[scalar-relativistic MP2] single gas-phase pair of neutral Fe and Sb atoms, lowest electronic state found, relative to the separate atoms (remark: not checked against measurements): interatomic potential at 1.5 Å = 17.88 eV, interatomic potential at 1.6 Å = 11.89 eV, interatomic potential at 1.8 Å = 3.772 eV, interatomic potential at 2 Å = 0.492 eV, interatomic potential at 2.2 Å = -0.730 eV
[scalar-relativistic Hartree-Fock] single gas-phase pair of neutral C and K atoms, lowest electronic state found, relative to the separate atoms (remark: not checked against measurements): interatomic potential at 1.4 Å = 7.667 eV, interatomic potential at 1.5 Å = 5.936 eV, interatomic potential at 1.6 Å = 4.584 eV, interatomic potential at 1.8 Å = 1.886 eV, interatomic potential at 2 Å = 0.010 eV, interatomic potential at 2.2 Å = -0.961 eV
[scalar-relativistic PBE0] single gas-phase pair of neutral O and Ge atoms, lowest electronic state found, relative to the separate atoms (remark: not checked against measurements): interatomic potential at 0.45 Å = 700.2 eV, interatomic potential at 0.5 Å = 508.9 eV, interatomic potential at 0.6 Å = 285.0 eV, interatomic potential at 0.7 Å = 169.5 eV, interatomic potential at 0.8 Å = 102.7 eV, interatomic potential at 0.9 Å = 58.83 eV
[scalar-relativistic PBE0] an isolated pair of neutral Rb and Xe atoms, lowest electronic state found, relative to the separate atoms (remark: not checked against measurements): interatomic potential at 0.3 Å = 11556.9 eV, interatomic potential at 0.35 Å = 7904.5 eV, interatomic potential at 0.4 Å = 5435.7 eV, interatomic potential at 0.45 Å = 3870.8 eV, interatomic potential at 0.5 Å = 2862.2 eV, interatomic potential at 0.6 Å = 1674.2 eV